DFT results

SG4 run on Zn3Li3Cu8 (C2/m) (remark: doubtful: it includes the strain energy of another functional's geometry) finished: energy of mixing from Cu4Zn3 and Cu4Li3 in the Immm structure = -40.75 meV/atom